First-principles data

| formula | space group | case | theory | magnetic ordering temperature from HSE06 energy mapping [K] |
|---|---|---|---|---|
| SnVO₄ (tin vanadium oxide) | Cmmm | transition: either | HSE06 fit to orders, Monte Carlo | 7.0 |